{"compound": "Cu₂O(100) with 5.6 bridging OH/nm² (model of native copper oxide)", "system": "HfCl4 adsorbed on a full inhibitor layer of bis(dimethylamino)dimethylsilane (bound by SiMe2(NMe2)2 + H* → SiC4H12N* + C2H7N; 1.4 per nm²), 1.43 nm² periodic slab model", "method": "rev-vdW-DF2//r²SCAN+rVV10", "remark": "not checked against measurements", "ΔE_ads for the molecularly adsorbed state (negative = stable) [eV]": -1.21}